Calculated properties

## Mg3ZnAg2F10 (space group Cm)
r²SCAN results
mixing energy relative to Mg2AgF5 and Zn2AgF5 in the Cmcm structure: 0.138 meV/atom